{"formula": "In4AsSb3", "sg": "P3m1", "xc": "DFT (PBEsol)", "N(E) within ~0.2 eV of EF [states/eV per atom]": 0.040}
{"formula": "LT-TiPtGe", "case": "+0.8% (001) biaxial strain", "xc": "DFT (PBEsol)", "frequency of the lowest Γ-point optical mode (negative values denote imaginary frequencies) [cm^-1]": 194.8}
{"formula": "Cd2SSe", "case": "sheet", "xc": "LAK", "remark": "doubtful: it includes the strain energy of another functional's geometry", "E_f [eV/atom]": -0.6}
{"formula": "Sb2S3", "case": "two-dimensional crystal", "xc": "HSE06@PBE", "calculated Eg [eV]": 1.9}
{"formula": "zeta-Fe2N-type W2C", "case": "uniaxial [001] strain of -0.8%", "xc": "DFT (PBEsol)", "remark": "without LO-TO splitting", "highest phonon wavenumber at q = 0 (without LO–TO splitting) [cm^-1]": 760}
{"formula": "Si2CGe", "sg": "Cm", "case": "+2% biaxial strain in the (001) plane", "xc": "DFT (PBEsol)", "remark": "doubtful", "strain energy [meV per atom]": 7.912}
{"formula": "ordered W0.75Mo0.25S2", "sg": "Imm2", "case": "-2% (010) biaxial strain", "xc": "PBE+D3(BJ)", "longest Mo–neighbour distance in the first coordination sphere [angstrom]": 2.393, "perpendicular strain ε⊥ along the (010) normal [%]": 0.670}
{"formula": "ordered In0.5Al0.5N", "sg": "Pmc21", "case": "+2.4% biaxial strain parallel to (001), zero out-of-plane strain", "xc": "DFT (PBE)", "frequency of the lowest Γ-point optical mode (negative values denote imaginary frequencies) [cm^-1]": 95.77}
{"formula": "ordered W0.5Mo0.5Se2", "case": "two-dimensional crystal, under an in-plane biaxial strain of -0.8%", "xc": "HSE06@PBE", "calculated Eg [eV]": 2.0}
{"formula": "WCo2Al", "sg": "Fm-3m", "xc": "DFT (PBE)", "calculated Eg [eV]": 0.0}
{"formula": "SbAl3P3As", "sg": "Pmm2", "xc": "GFN1-xTB (tight binding)", "frequency of the lowest Γ-point optical mode (negative values denote imaginary frequencies) [cm^-1]": -77.30}
{"formula": "MnSnSe3", "sg": "R3", "case": "uniaxial strain ∥ [0001]: +2%, transverse dimensions constant", "xc": "DFT (PBEsol)", "N(E) within ~0.2 eV of EF [states/eV per atom]": 0.408, "spin polarisation near the Fermi level [%]": 8.98, "maximum local spin moment [Bohr magnetons]": 3.932}